Simulation summary

- low-density a-InGaZnO₄ model with ρ = 4.75 g·cm⁻³, Zn atom (bonded to 3 O; to 4 O without the defect; 2.64 Å from the defect) at interstitial H (charge -1; as a hydroxyl; nearest metals Zn at 2.6 Å, In at 2.7 Å, Ga at 2.7 Å, Zn at 2.8 Å and Ga at 2.9 Å): LAK on r2SCAN geometries (remark: such values missed their lab check; a learned potential made the glass; metals trap two of the electrons, and in HSE06 such forms are almost never as stable as charge +1; includes a lasting rearrangement of the glass; the sign means little, as η is near 1) ⁶⁷Zn quadrupolar coupling constant C_Q 22.2 MHz